{"formula": "a-HfO2/a-In3GaZn2O8 interface with a nearby oxygen vacancy", "case": "3.3 Å into the amorphous HfO2 from interface 1, at a site bonded to 4 Hf", "xc": "HISS", "remark": "one site in one model; shallow levels aren't counted; a nearby site is lower; a lower state of another sort isn't counted; includes a wider rearrangement of the stack; a lower structure may be missing", "lowest-formation-energy charge state across the whole amorphous In3GaZn2O8 band gap [e]": 2}
{"formula": "a-HfO2 with a surface OH coverage of 6.7 per nm²", "case": "reaction O-[C4H12NSi]* + MoCl5 → O-MoCl4* + [C4H12NSi]Cl at a full inhibitor layer of bis(dimethylamino)dimethylsilane (bound by SiMe2(NMe2)2 + H* → SiC4H12N* + C2H7N; 1.7 per nm²), 1.19 nm² cell, gas at 10 Pa", "xc": "transition-state theory on HSE06-D3(BJ)//r2SCAN+rVV10", "remark": "not checked against measurements; an unconfirmed saddle; its electronic state is in doubt; one patch of a glass that a learned potential made; other bonds change too; with estimated vibrations", "decadic logarithm of the rate coefficient in s⁻¹ for reaction out of the adsorbed state at 400 °C": 7.8}